Calculated properties

Formula & Symmetry & Case & Theory & Remark & Surface energy [J/m2] \\
\hline
RhCu$_8$ (110) & I4/mmm & 21.5 Å film & vdW-DF2 & doubtful: it includes the strain energy of another functional's geometry & 0.98 \\
Hf$_2$NiSi$_2$ (100) & P4/mbm & 9.2 Å film & r²SCAN & - & 2.17 \\
Zr2Ta3Si4 & P21/c & (010) surface, 3.4 Å film & MACE-MPA-0 (machine-learned potential) & - & 2.38 \\
NbW$_2$Mo (010) & Immm & 4.5 Å film & r²SCAN & - & 3.08 \\
ordered W$_{0.75}$Mo$_{0.25}$ (100) & P4/nmm & 7.9 Å film & r²SCAN & doubtful: the cells may differ in a second way, such as a distortion that only some of them made, so their differences needn't come from the stated change & 4.18 \\
BaMgY$_2$O$_5$ (100) & Immm & 5.6 Å film & GGA-PBEsol & - & 1.36 \\
BaCuBiSe$_3$ (010) & P2$_1$/m & 6.2 Å film & r2SCAN+SOC & doubtful: it includes the strain energy of another functional's geometry & 0.51 \\
BaGaSbF & P4/nmm & (101) surface, 8.3 Å film & r²SCAN & - & 0.33 \\
Ga$_4$AlP$_4$As (100) & I-4m2 & 7.8 Å film & HSE12 & doubtful: it includes the strain energy of another functional's geometry & 0.86 \\
Hf$_5$Rh$_4$Cu (110) & P4/mmm & 4.6 Å film & r²SCAN & - & 1.66 \\
HfIr$_2$In (100) & I4/mmm & 6.4 Å film & r²SCAN & - & 2.15 \\
CdSnWO$_6$ (100) & P4$_2$nm & 9.7 Å film & PET-OMAD-S (machine-learned potential) & - & 0.88 \\